r2SCAN meta-GGA predicts that L12 ScAl3 (space group Pm-3m) has a lowest optical phonon at the zone centre (negative if imaginary) of 242.7 cm⁻¹, an electron-phonon coupling constant λ of 0.201 and an electrons' mean free path at 300 K of 22.66 nm.